* 4H-SiC (P63mc), interstitial C next to interstitial O, 4H polytype, charge +2, Cs symmetry, local vibrational mode: the 2nd highest of 6 found about its light atoms: RPBE at r2SCAN's lattice (remark: further local modes may be missing) harmonic frequency 1085 cm-1
* amorphous H12Si108 (a-Si:H, 10 at.% H), reaction Si-Si + H2 → Si-H + H-Si of one molecule with one Si-Si bond, at one 2.33 Å bond picked as typical, with the attacked Si bonded to 4 Si, and the leaving Si to 4 Si at angles of 89°, 111° and 134° to the bond, in the product: r2SCAN+rVV10 (remark: a learned potential made the glass) Si(attacked)–Si(leaving) distance 2.95 Å, interatomic distance from the attacked Si center to the attacking H of the reacting molecule 1.51 Å, distance between the molecule's attacking and transferred hydrogen atoms 2.10 Å, Si(leaving)–H(transferred) distance 1.50 Å
* amorphous phase of In-Ga-Zn-O with 4:2:3 cation stoichiometry, O atom (bonded to 2 In and 2 Zn; 2.74 Å from the defect) at interstitial H (charge -1; as a hydroxyl; nearest metals In at 2.3 Å, In at 2.5 Å, Zn at 2.5 Å, In at 2.6 Å and In at 2.8 Å): r2SCAN (remark: such values missed their lab check; a learned potential made the glass; metals trap two of the electrons, and in HSE06 such forms are almost never as stable as charge +1; the sign means little, as η is near 1) ¹⁷O C_Q -2.96 MHz, quadrupolar asymmetry 0.94
* substrate-free Hf0.5Zr0.5O2 film 6 cation layers thick, cut parallel to the (001) plane of the monoclinic P21/c crystal, layered Hf/Zr ordering, 1 adsorbed HF per face, 27 Å² surface cell: PBEsol on r2SCAN+rVV10 geometries (remark: not checked against measurements) surface energy σ (mean of both faces, relative to the crystal and free HF at 0 K) 0.15 J/m2, relative energy ΔE taking the bulk m-phase (P21/c) and isolated HF at 0 K as zero 42.2 meV per cation, polymorph energy of the bulk from which the slab was cut, measured from the monoclinic (P21/c) bulk 0.1 meV per cation, binding energy per adsorbed HF relative to the pristine film (negative for favorable binding) -2.436 eV
* C (Fd-3m, cubic), under equibiaxial tensile strain in the (100) plane, relaxed along the normal: PBEsol (remark: not checked against measurements) first-peak true stress of the perfect crystal in biaxial tension 115.3 GPa, biaxial engineering strain at peak stress 26 %
* substrate-free HfO2 film 8 cation layers thick, cut parallel to the (011) plane of the monoclinic P21/c crystal, clean film held at -3% biaxial lattice strain: HSE06 on r2SCAN+rVV10 geometries (remark: this method missed its lab check; the k-mesh can miss a band edge) ionisation energy from the bulk band edge (mean of both faces) 8.38 eV
* gaseous GeCl2(PH3)⁺, doublet, cation of: dichloro(phosphine)germanium: ωB97X-D3(BJ) center–ligand internuclear distance R(Ge–Cl) 2.106 Å, germanium–phosphorus distance 2.404 Å, Cl-Ge-Cl bond angle 113 degrees, Cl–Ge–P valence angle 101 degrees
* H-covered (0001) surface of AlN, reaction NH3(g) + H* → NH2* + H2(g) (exchange with a surface group; the molecule's H atom bonds to the surface group's H atom, and the rest of the molecule stays on the surface) at a surface Al atom, three out of four top-layer atoms carry H, 1.00 nm² simulation cell: transition-state theory on rev-vdW-DF2//r2SCAN+rVV10 (remark: not checked against measurements) log10 k_ads→TS (k in s⁻¹) at 1100 °C 8.5, log10 k_ads→TS (k in s⁻¹) at 1350 °C 9.3, log10 k_ads→TS (k in s⁻¹) at 1600 °C 9.8
* Σ5 (430)/(100)[001] asymmetric tilt grain boundary in CsCl-type RhAl: LAK + Landauer transport (remark: the same calculation in r2SCAN missed its lab check on pure metals' clean boundaries) RA product 4.52 fΩ m², average electron reflection coefficient, incident from the (430) grain 63.9 %, average electron reflection coefficient, incident from the (100) grain 68.0 %, Landauer–Büttiker conductance per unit area 0.1459 ×10¹⁵ S/m²
* two-atom system of uncharged Si and In in free space, energies in the center-of-mass system, classical scattering by the repulsive branch of the lowest state identified: scalar-relativistic MP2 (remark: not checked against measurements) diffusion cross section at 100 eV 3.81 Å², diffusion cross section at 300 eV 2.34 Å², diffusion cross section at 1000 eV 1.21 Å², diffusion cross section at 3000 eV 0.576 Å²
* an O vacancy in amorphous InGaZnO4 of low density (5.24 g/cm³), 168-atom sample no. 5: r2SCAN (remark: a learned potential made the glass; not checked against measurements; the RPA puts such levels lower in energy; corrected for the glass's own relaxation) thermodynamic (+2/0) level measured downwards from the conduction band minimum, with the site optimized separately for each charge state -0.44 eV
* Au (Fm-3m, cubic), H bound to a monovacancy, equilibrated vacancies, P_H2 = 1 bar, provided no compound phase forms: r2SCAN+rVV10 on rescaled r2SCAN geometries (remark: not checked against measurements) log10 of the hydrogen solubility (atoms per host atom) at 100 °C -17.4, log10 of the hydrogen solubility (atoms per host atom) at 400 °C -10.7, log10 of the hydrogen solubility (atoms per host atom) at 800 °C -7.6
* Al (Fm-3m, cubic), migration of the hydrogen interstitial, at the highest-energy saddle point for 3D diffusion, H coordinated by 3 Al: r2SCAN ħω of H (softer of two modes perpendicular to the path, fixed host) 145 meV, ħω of H (stiffer of two modes perpendicular to the path, fixed host) 145 meV
* H_i near the Si3N4/Al0.25Ga0.75N interface, both polar faces of Al0.25Ga0.75N, 1.2 Å into the Al0.25Ga0.75N from interface 1, the metal face, (0001), of Al0.25Ga0.75N against Si3N4, bonded to 1 N at charge +1, bonded to 2 Al + 1 Ga at charge -1: r2SCAN (remark: one site in one model; shallow levels aren't counted; its depth differs with its charge) stable defect charge at EF − EV = 0, with EV that of Al0.25Ga0.75N 1 e, most stable defect charge when the Fermi energy is at the bottom of the Al0.25Ga0.75N conduction band -1 e
* gaseous PH, name: phosphorus monohydride: r2SCAN-D4//ωB97X-D3(BJ) (remark: not checked against measurements) IP_vert 10.39 eV, adiabatic ionization potential 10.39 eV, electron affinity at the fixed neutral geometry 0.97 eV, electron affinity (adiabatic) 0.98 eV, anion VDE 0.97 eV
* two-atom system of uncharged O and Pd in free space, state: lowest found, ratio: interaction energy / unscreened nuclear repulsion energy: scalar-relativistic r2SCAN (remark: not checked against measurements) screening function at an interatomic distance of 0.5 Å 0.0698, screening function at an interatomic distance of 0.6 Å 0.0451, screening function at an interatomic distance of 0.7 Å 0.0290, screening function at an interatomic distance of 0.8 Å 0.0189, screening function at an interatomic distance of 0.9 Å 0.0124, screening function at an interatomic distance of 1 Å 0.00803
* alpha-quartz SiO2 (P3221), C on O's site next to P on Si's site, charge 0, spin 1/2, about C1 symmetry, nucleus: O with 1 P at 1.57 Å and 1 Si at 1.64 Å, 2.65 Å from the atom with the most spin: r2SCAN on HSE06 geometries oxygen-17 quadrupole coupling constant (QCC) -7.01 MHz, site spin magnetisation (Voronoi-cell integration) 0.040 electrons
* reaction [Mg(H2O)6]²⁺ + C3H2O4²⁻ ⇌ [Mg(C3H2O4)(H2O)4] + 2 H2O in aqueous solution, ligand, in any protonation state: malonate: ωB97M-V/C-PCM//B3LYP-D4 with no outer waters (remark: the same calculation in ωB97M-V/SMD missed its lab check) log K for binding at 25 °C 17.7
* gas-phase reaction NHCHCHNH → NHCHCHN + H: ωB97M-V//PBE0-D3(BJ) molar reaction enthalpy at 298 K 382.0 kJ/mol
* amorphous indium gallium oxide (2:1 In:Ga) with one O replaced by N, at an O site originally bonded to Ga at 1.85 Å, In at 2.17 Å, In at 2.18 Å, Ga at 2.23 Å, Fermi level at the conduction band minimum, against ½N2 and ½O2: r2SCAN (remark: a learned potential made the glass; not checked against measurements, and a related check on crystals missed; a single hole may be bound too weakly; one site in one model) ΔEf (charge 0) 4.69 eV
* elementary step Al(CH3)2F* + * → Al(CH3)2* + F* on RuAl(100) with Al termination: rev-vdW-DF2 length of the breaking Al-F bond in the transition state 3.34 Å, magnitude of the TS imaginary frequency with the slab atoms held fixed 102 cm-1, Q_ads^TS (Bader, net) -0.54 e, ZPE correction to the forward barrier -0.04 eV
* amorphous phase of In-Ga-Zn-O with 3:1:1 cation stoichiometry, In atom (bonded to 5 O; 3.63 Å from the defect) at an O vacancy holding two H (charge +2; as one H on metal and a hydroxyl; the missing O was bonded to 2 In and 2 Zn; nearest metals In at 2.0 Å, Zn at 2.2 Å, In at 2.4 Å, Zn at 2.7 Å and Zn at 3.1 Å): r2SCAN (remark: not checked against measurements; a learned potential made the glass; without the cell's charged background, about 0.2 eV higher per unit of positive charge; with the core hole its sign may differ) In 1s XPS binding energy shift (initial-state approximation) referenced to the mean of all In sites in the defect-free film -0.02 eV, initial-state In 1s core-level shift (CLS) from the same atom's binding energy in the pristine structure 0.01 eV
* interstitial H in non-crystalline In-Ga oxide of metal ratio In:Ga = 1:2, defect charge -1, H bridging two In at 1.72 and 2.25 Å, H to nearest O 2.40 Å: r2SCAN (remark: a learned potential made the glass; this method's wavenumbers just missed their lab check) top harmonic frequency among the H vibrations 1810 cm-1, QTAIM charge of H -0.34 e
* the reaction CH2CO* → CH2* + CO* on Co(0001): rev-vdW-DF2 (remark: not checked against measurements) energy change of the surface reaction, each species adsorbed on its own -0.62 eV